Simulation summary

crystal & symmetry & case & functional & remark & minimum optical phonon frequency ω_min at the Γ point (imaginary modes negative) [cm⁻¹] \\
\hline
LaHBrI & R3m & at 0.5 GPa & SevenNet-l3i5+D3(BJ) (machine-learned potential) & - & 70.32 \\
Zn2Ni3Ca & P6/mmm & - & PET-OMat-S (machine-learned potential) & - & 58.67 \\
Mo2CSi & P6_3/mmc & with the lattice vectors of Ti2CSi & GGA-PBEsol & - & 69.64 \\
PoCl & C2/m & - & LDA & doubtful: it relaxed to a cell whose proportions differ from the given one's by over 8% & 36.06 \\